Calculated properties

1. FrAu3Se2 in C2/m: DFT-PBEsol bulk modulus 12 GPa
2. Cu$_4$AgPt$_2$ in No. 160: DFT-PBEsol bulk modulus 192 GPa
3. Nb$_2$BaNaO$_6$ in No. 123: hybrid DFT (HSE06) bulk modulus 197 GPa
4. Pd$_2$K$_4$TeSe$_3$ in No. 8: hybrid DFT (HSE06) bulk modulus 27 GPa